Simulation summary

Compound; Space group; Case; Theory; Remark; Result
OH-terminated m-ZrO2(-111) (4.5 bridging OH nm⁻²); -; "C atom (bonded to H and 2 C; one of 2 alike) of intact adsorbed pyrrole, coverage = 0.75/nm2"; HSE06 ΔSCF on r2SCAN+rVV10 geometries; its lab check passed, but had no case like this; binding energy Eb of the carbon 1s level with respect to the vacuum level of the surface without adsorbates (calibrated to one measured line) 289.17 eV
bare anatase TiO2(101); -; "C atom (bonded to 2 H and 2 C; one of 2 alike) of intact adsorbed BuSH, coverage 0.86 per nm²"; HSE06 ΔSCF on r2SCAN+rVV10 geometries; its lab check passed, but had no case like this; binding energy Eb of the carbon 1s level with respect to the vacuum level of the surface without adsorbates (calibrated to one measured line) 290.28 eV
an O vacancy near the interface of amorphous ZrO2 on amorphous SiO2; -; 5.6 Å into the amorphous SiO2 from interface 2, at a site bonded to 2 Si; r2SCAN meta-GGA; "one site in one model; includes a wider rearrangement of the stack; not converged with the cell's size; the same calculation in HSE06 missed its lab check"; effective correlation energy U_eff at charge state +1 -0.67 eV
α-cristobalite SiO2(101) surface with 4.9 single silanol groups per nm²; -; "C atom (in C8H11O2Si; bonded to H and 2 C; one of 5 alike) of the adsorbed product of the step O-H* + SiPh(OMe)3 → O-SiPh(OMe)2* + MeOH, coverage = 0.61/nm2"; PBEsol ΔSCF on r2SCAN+rVV10 geometries; "not checked against measurements; the product may have lower forms"; core-level C 1s binding-energy shift (relative to C bonded to H and 2 C in gaseous SiPh(OMe)3, a mean over 2 such atoms) 0.26 eV
Ti2CN; I41/amd; vacancy-assisted beryllium migration, ordered-alloy cell, substitutional defect at Ti as a complex with a Ti monovacancy; RPBE on r2SCAN geometries; "the same calculation in r2SCAN missed its lab check; diffusion in real samples may be far faster"; equilibrium-vacancy diffusion activation energy with μ_Ti set to bulk Ti 8.35 eV
titanium diboride; P6/mmm; vacancy-assisted potassium migration, on the Ti sublattice, in a pair with one Ti vacancy; optB86b-vdW on r2SCAN geometries; "not checked against measurements; may not be converged with the cell's size"; vacancy–solute binding energy, positive for attraction -0.18 eV
the reaction NbCl5* → NbCl4* + Cl* on Si-terminated NbSi2(10-12) precovered with 5.2 I per nm²; -; 1.53 nm² cell; harmonic transition-state theory on optB88-vdW//rev-vdW-DF2; "the same calculation in rev-vdW-DF2 missed its lab check on clean surfaces' barriers; any barrier to entering the layer is left out; only an estimate, as no saddle converged; may be too fast, as any rise to the separated fragments isn't counted"; log10 of the reactive sticking coefficient at 300 °C, neglecting site blocking by the layer 0.0
HfZrO4; Pc; vacancy of Hf, net spin 1 μB at charge -3 and 0 μB at charge -4; r2SCAN meta-GGA; "one charge is never the lowest (negative U); the carrier changes its orbital on the way; such barriers missed their lab check, and real ones can be far lower"; "electron capture barrier Eb (classical, CCD, initial charge state q = -3) 0.64 eV; electron capture barrier from Marcus theory (initial charge state -3) 1.13 eV"
isolated Al adatom at an Ta-alloyed B-type step edge on Al(111) (Ta in alternate edge sites); -; -; transition-state theory on PBEsol with r2SCAN+rVV10's prefactor; "the same calculation in r2SCAN+rVV10 missed its lab check on barriers; the added element's arrangement is assumed"; "hop-over (roll-over) step-descent rate per path at 25 °C 6.4e+08 s⁻¹; hop-over (roll-over) step-descent rate per path at 100 °C 3.4e+09 s⁻¹; hop-over (roll-over) step-descent rate per path at 250 °C 2.3e+10 s⁻¹; hop-over (roll-over) step-descent rate per path at 400 °C 6.6e+10 s⁻¹"
perovskite BaTiO3 with 2 Na for Ba and 1 O vacancy in 8 formula units; -; lowest arrangement found, stress-free, space group Pm, pseudocubic axes a ≤ b ≤ c; GGA-PBEsol; "the same calculation in r2SCAN+rVV10 missed its lab check; the cell is polar, so this may be a frozen ferroelectric's response"; "soft phonon frequency for polarization along a 57 cm-1; frequency of the soft mode polarized along b 98 cm-1; soft-mode frequency ωs in the c direction 157 cm-1; fractional soft-mode contribution to ε_ion along a 0.72; Δε_soft/ε_ion along b 0.11; relative weight of the soft mode in the phonon part of the permittivity (E ∥ c) 0.11"
reaction 2 MoOCl4(g) + 21/2 SiH2Cl2(g) → MoSi2(s) + MoO2Cl2(g) + 3/2 SiCl4(g) + 7 SiHCl3(g) + 7 H2(g); -; -; optB88-vdW//rev-vdW-DF2; this method missed its lab check, putting depositions too far uphill; "reaction energy from total electronic energies -4.99 eV; free energy change of the reaction at 200 °C, 1 bar of each gas -6.71 eV; free energy change of the reaction at 300 °C, 1 bar of each gas -7.01 eV; free energy change of the reaction at 400 °C, 1 bar of each gas -7.32 eV"
C on Si's site near the interface of SiO2 on 4H-SiC(11-20); -; 0.9 Å into the 4H-SiC from interface 1, at a site bonded to 3 C + 1 O; TASK; "one site in one model; one charge is only metastable; the same calculation in HSE06 missed its lab check"; "E(+2/+1) − EV in terms of the 4H-SiC valence band edge -0.98 eV; E(+1/0) − EV in terms of the 4H-SiC valence band edge -0.43 eV; E(-1/-2) − EV in terms of the 4H-SiC valence band edge 3.14 eV"
wurtzite GaN; P63mc; Mn on Ga's site next to a vacancy of N, net spin 4 μB at charge +1 and 5 μB at charge 0, in a metastable form at charge +1; r2SCAN meta-GGA; such values missed their lab check; "reorganization energy in charge state +1, from the optimized geometry of charge state 0 0.57 eV; HR factor, q = +1, starting at the q = 0 geometry 18; ħω_eff, charge state q = +1, along the +1/0 configuration coordinate 26 meV; reorganization energy in charge state 0, from the optimized geometry of charge state +1 0.70 eV; HR factor, q = 0, starting at the q = +1 geometry 21; ħω_eff, charge state q = 0, along the +1/0 configuration coordinate 29 meV"
gas-phase formation of SiCl3CH3 and GaH(CH3)2 from SiHCl3 and Ga(CH3)3 via ligand exchange; -; -; r2SCAN-D4//ωB97X-D3(BJ); not checked against measurements; activation enthalpy at 298 K relative to the separated reactants on the singlet surface 81.3 kJ/mol
the aqueous conversion of [Zr(C6H5O7)(H2O)5]⁺ (square antiprismatic, singlet, ligand bound by 1 alcohol O and 2 carboxyl O, protonated at carboxyl O) to [Zr(C6H6O7)(OH)(H2O)4]⁺ (pentagonal bipyramidal, singlet, ligand bound by 1 alcohol O and 1 carboxyl O, protonated at carboxyl O ×2); -; "balanced by liquid water; ligand, in any protonation state: citrate"; LC-ωPBE-D3(BJ)/SMD//B3LYP-D4 with no outer waters; not checked against measurements; standard Gibbs free energy change at 25 °C 11.1 kJ/mol
AlClI* → AlCl* + I* over the clean Al-terminated D023-ZrAl3(110) surface; -; -; harmonic transition-state theory on rev-vdW-DF2; this method missed its lab check on barriers; "log₁₀ of the forward rate constant kf (s⁻¹) at 200 °C 11.2; log₁₀ of the forward rate constant kf (s⁻¹) at 300 °C 11.5; log₁₀ of the forward rate constant kf (s⁻¹) at 400 °C 11.6; log10(k_rev/s⁻¹) at 300 °C, per site at unit coverages 11.5"
hafnium diboride; P6/mmm; fluorine at an interstitial site (F_i), HF/H2 atmosphere at 1 bar per gas, in the absence of compound formation; r2SCAN+rVV10 on rescaled r2SCAN geometries; not checked against measurements; "log₁₀ solubility of F (F/host atomic ratio) at 100 °C -83.4; log₁₀ solubility of F (F/host atomic ratio) at 400 °C -48.6; log₁₀ solubility of F (F/host atomic ratio) at 800 °C -32.4"
O-site C with added H close to the a-HfO2/a-InGa3Zn2O8 interface; -; at a depth of 0.1 Å in amorphous HfO2 from interface 1; HISS; "one site in one model; a metastable level in HSE06; the glass itself may hold the carrier; the passivant doesn't stay bonded at the defect; includes a wider rearrangement of the stack; its depth differs with its charge; the same calculation in HSE06 missed its lab check"; ε(+4/+3) − E_VBM, a-InGa3Zn2O8 3.29 eV
theta-alumina; -; magnesium–hydrogen defect pair (Mg_Al–H_i), charge 0, C1 symmetry, atom: the defect's H, with 1 O as neighbours; r2SCAN meta-GGA; -; "H...O separation to the closest acceptor toward which the O-H bond is directed 1.79 angstrom; O···O distance to the nearest acceptor that the O–H bond points toward 2.74 angstrom; O-H···O angle to the nearest acceptor that the O-H bond points toward 162 °"
the reaction Ru(cymene)(chd)* + O* → Ru(cymene)* + cyclo[CH(O)CH2CH2CHCHCH]* on Ru(10-15) precovered with 5.9 O per nm²; -; 1.69 nm² cell, chd: 1,3-cyclohexadiene, cymene: p-cymene; r2SCAN+rVV10//rev-vdW-DF2; "the same calculation in rev-vdW-DF2 missed its lab check on clean surfaces' barriers; the barrier may be far too high, as the path may not begin at the reactant's lowest pose; the layer rearranges into a higher form than its reference, and a lower one may exist; the search may have missed a lower arrangement of the layer; a lower path, on which other bonds change too, may exist; the clean surface was searched harder than the layer; an earlier saddle may be higher; the clean surface's cell may differ in width; the clean surface's value is doubtful"; transition-state destabilization relative to the clean surface, both energies referenced to the gas (positive = less stable) 4.39 eV
amorphous ternary oxide containing indium and zinc in a mole ratio of 2 to 1; -; "Zn atom (neighbours O at 1.88, 1.91, 2.03 and 2.17 Å; nearest metal In at 3.05 Å; 3.6 Å from the defect) at an O vacancy (charge +2; the missing O was bonded to 3 In; nearest metals In at 2.1 Å, In at 2.5 Å, In at 2.8 Å, Zn at 3.0 Å and Zn at 3.3 Å)"; LAK on r2SCAN geometries; "such values missed their lab check; a learned potential made the glass; includes a lasting rearrangement of the glass; the sign means little, as η is near 1"; "⁶⁷Zn NQCC (C_Q) 27.4 MHz; η (EFG) 0.90"
uncovered (110) face of tantalum; -; "surface Ta atom (bonded to 10 Ta, and to N of the adsorbate; level with the adsorbate-free surface's top heavy atom; one of 3 alike) beside the adsorbed product of the step NH2* → NH* + H* (earlier: NH2 is adsorbed alone), coverage = 0.81/nm2"; r2SCAN ΔSCF on r2SCAN+rVV10 geometries; the product may have lower forms; "EB(Ta 4f7/2) (EF = 0, calibrated to one experimental line) 22.08 eV; ΔBE(Ta 4f7/2) vs. the substrate peak 0.52 eV; Ta 4f7/2 core-level shift excluding final-state screening, relative to the same line of the substrate 0.53 eV; final-state contribution to the Ta 4f7/2 core-level shift relative to the substrate peak -0.01 eV"
ditungsten carbide; P-31m; lanthanum replacing tungsten (La_W); r2SCAN meta-GGA; -; "Bader charge on La 1.19 e; magnetic moment on the La atom 0 μB; Ω_rel 14.2 Å³; shortest La-C interatomic distance 2.32 angstrom; shortest La-W interatomic distance 2.97 angstrom"
Ge(001)-(2×1) with no spectator adsorbates around the reaction site; -; reaction I* + H* → HI(g) (recombinative desorption) at the two atoms of one dimer (Ge-I and Sn-H), surface cell area 2.56 nm²; RPBE//r2SCAN+rVV10; r2SCAN+rVV10 missed its lab check on barriers; "forward activation energy 1.15 eV; reverse barrier from the adsorbed products 0.03 eV; overall energy barrier including desorption (largest rise from any state to a later one) 1.15 eV"